{"formula": "InBP2", "sg": "P3m1", "xc": "revPBE", "DOS within ~0.2 eV of EF [states/eV per atom]": 0.085}
{"formula": "Mo2NbCN2", "sg": "P-6m2", "xc": "PET-OMAD-S (machine-learned potential)", "E_f [eV atom⁻¹]": -0.74}